## Hf3ScSi4 in Pm
r2SCAN meta-GGA results
formation energy: -0.85 eV per atom

## CrBa2S4 in Pnma
r2SCAN+rVV10 shifted to the HSE06 gap results
calculated onset above band gap: 0.32 eV
onset of direct absorption at 10 per μm: 1.90 eV
direct absorption at 589 nm: 13 per μm
efficiency of an ideal solar cell 0.5 μm thick by direct absorption: 23.2 %

## AgY2Ca in P4mm
r2SCAN meta-GGA results
states at the Fermi level: 0.51 per eV per atom

## InRuNi2Sc4 in R-3m
r2SCAN meta-GGA results
mean Bader basin volume (Sc): 11.2 Å³
mean Bader basin volume (Ni): 21.1 Å³
mean Bader basin volume (Ru): 26.0 Å³
mean Bader basin volume (In): 27.9 Å³

## PdSeO4 in C2/c
r2SCAN shifted to the HSE06 gap results
onset of direct absorption at 1 per μm: 3.49 eV
calculated onset above band gap: 0.18 eV
onset of direct absorption at 10 per μm: 3.58 eV
direct absorption at 589 nm: 0.00 per μm
efficiency of an ideal solar cell 0.5 μm thick by direct absorption: 1.3 %

## GaCdSbO5 in C2/c
r2SCAN meta-GGA results
mean electron effective mass: 0.27 electron masses

## Y5BiS4 in C2/m
r2SCAN meta-GGA results
states at Fermi level with spin-orbit coupling: 0.45 per eV per atom

## Ca8As5P in I-4
r2SCAN+rVV10 results
absorption of a small sphere in water (400 to 700 nm): 3.3 μm²/μm³
absorption of a small sphere in water (700 to 1350 nm): 16 μm²/μm³

## CuAs3O8 in C2/m
r2SCAN meta-GGA results
hole mass (at 19° from [10−1]): 3.8 m_e
hole mass (along b): 5.4 m_e
hole mass (at 16° from [101]): 12 m_e

## VCsCl3 in P6_3/mmc
r2SCAN+U+rVV10 shifted to the HSE06 gap results
refractive index at long wavelengths: 1.76
electronic permittivity: 3.10
refractive index at 589 nm: 1.79
birefringence at long wavelengths: 0.053
birefringence at 589 nm: 0.061
Abbe number: 42

## Ca2SrH6 in Immm
r2SCAN meta-GGA results
electron mass (along b): 0.54 m_e
electron mass (along c): 0.55 m_e
electron mass (along a): 0.56 m_e

## Pb2Tl3SbS6 in C2/m
r2SCAN+rVV10 shifted to the HSE06 gap results
refractive index at long wavelengths: 3.44
electronic permittivity: 11.9
refractive index at 589 nm: 3.07
birefringence at long wavelengths: 0.167
birefringence at 589 nm: 0.434
onset of direct absorption at 1 per μm: 0.90 eV